formula	space group	method	remark	ΔE_mix vs. P-43m Cu3VTe4 and P-43m Ag3VTe4 [meV atom⁻¹]
Cu2AgVTe4	P-42m	PET-OMAD-S (machine-learned potential)	doubtful: the cell and its end members may not have kept one structure	-2.334